Simulation summary

Within r2SCAN+rVV10, S1 Sb2 Te2 [P-3m1] is found to have a density of 5.83 g/cm³, a decomposition energy ΔEd (compound minus competing phases) of 4 meV/atom and an E_coh of 2.92 eV/atom.